First-principles data

* Ni₃S (Cmcm, No. 63), (001) in-plane biaxial strain of +4.5%, no out-of-plane cell relaxation: r2SCAN min. optical phonon freq. at Γ (imag. as negative) 56.01 cm⁻¹
* YCo₂NiB (P4/mmm, No. 123): PET-OMat-S (machine-learned potential) min. optical phonon freq. at Γ (imag. as negative) 73.81 cm⁻¹